DFT results

| Crystal | Symmetry | System | Functional | Result |
|---|---|---|---|---|
| Ga8SbAs7 | #216 | - | DFT-r2SCAN | aa component of the lattice thermal conductivity tensor at 300 K (BTE with r2SCAN force constants) 28.13 W m⁻¹ K⁻¹; b-axis lattice thermal conductivity at 300 K from the Boltzmann transport equation with r2SCAN 28.13 W m⁻¹ K⁻¹; κL along c at 300 K (r2SCAN-BTE) 28.13 W m⁻¹ K⁻¹; Λ50 at 300 K (phonon BTE, r2SCAN) 258.0 nm; direction-averaged phonon thermal conductivity of the isotopically pure crystal at 300 K from the Boltzmann transport equation with r2SCAN 28.76 W m⁻¹ K⁻¹; 4ph scattering rate Γ_4ph normalised by the total rate for heat-carrying modes at 300 K (BTE with r2SCAN force constants) 9.0 % |
| Ni4AlSi3 | R3 | - | DFT-PBEsol | crystallographic density Dx 6.38 g/cc; energy relative to competing phases 34 meV per atom; DOS(EF) 0.30 per eV per atom |
| Ga7AlN8 | P3m1 | (11-20) surface | DFT-r2SCAN | surface energy γ 2.0 J/m^2 |
| scandium zinc nitride (Sc2ZnN) | #194 | wavelength: 633, thickness: 10 | PBEsol, from the optical spectrum | ħω_p (Drude) 3.40 eV |
| sodium palladium hydride (Na2PdH2) | #139 | - | DFT-r2SCAN | mean atomic volume 14 Å3/atom |
| (110) Ba3InSe4Cl surface | #140 | - | DFT-r2SCAN | surface energy γ 0.5 J/m^2 |
| γ-calcium orthogermanate | - | - | PBE0 | clamped-ion dielectric permittivity ε(∞) 2.86; minimum optical phonon frequency at q = 0 71 cm⁻¹; frequency of the highest optical mode at the Γ point (LO–TO splitting included) 820 cm⁻¹ |
| Na2InTi(PO4)3 | #9 | - | DFT-r2SCAN | calculated band gap 2.9 eV |